* SiCl4 adsorbed on Si-terminated Mo3Si(110): r2SCAN+rVV10//rev-vdW-DF2 (remark: the same calculation in rev-vdW-DF2 missed its lab check) adsorption energy (negative values indicate binding) -0.47 eV, energy of formation from HCl(g), SiH₄(g) and H₂(g) -3.80 eV
* HfBr₄ adsorbed at the a-SiO₂ surface with an F density of 4.1 per nm², molecular adsorption, coverage 0.69 nm⁻²: r2SCAN+rVV10 (remark: not checked against measurements; one small patch, and a learned potential made the glass; the surface is metastable, as it has a lower form) E_ads (negative for stable adsorption) -0.58 eV
* HF/RhAl(110) with mixed Al/Rh termination: RPBE//rev-vdW-DF2 (remark: the same calculation in rev-vdW-DF2 missed its lab check) adsorption energy (negative values indicate binding) -0.10 eV
* BMe3 adsorbed on amorphous Al2O3 with 7.2 OH per nm², coverage 0.90 per nm², intact: HSE06-D3//r2SCAN+rVV10 (remark: not checked against measurements; one small patch, and a learned potential made the glass; the surface is metastable, as it has a lower form) E_ads (negative for stable adsorption) -1.02 eV